First-principles data

crystal	space group	method	MgPb3S3Se–MgPb3Te3Se mixing energy (Cm endmembers as reference) [meV/atom]
MgPb3Te2SSe	No. 1	MACE-MPA-0 (machine-learned potential)	17.93